DFT results

| crystal | symmetry | case | theory | theoretical minimum vertical band gap [eV] |
|---|---|---|---|---|
| ordered SnS0.5Se1.5 | Pm | atomically thin sheet, 2-layer-thick film | HSE06@PBE | 1.463 |